Compound & Symmetry & Method & κ$_{L}$ along a at 300 K (BTE, r2SCAN) [W/m·K] & BTE-calculated b-direction phonon thermal conductivity κ$_{ph}$ at 300 K in r2SCAN [W/m·K] & c-axis lattice thermal conductivity at 300 K from the Boltzmann transport equation with r2SCAN [W/m·K] & Λ$_{50}$ at 300 K (phonon BTE, r2SCAN) [nm] & Mean κ$_{lat}$ at 300 K with no phonon–isotope scattering (r2SCAN phonon BTE) [W/m·K] & Relative weight of four-phonon processes in the scattering of heat-conducting phonons at 300 K (r2SCAN Boltzmann transport) [%] \\
\hline
CdI2-type SiS2 & P-3m1 & r2SCAN+rVV10 & 35.53 & 35.53 & 2.90 & 29.9 & 24.99 & 3.6 \\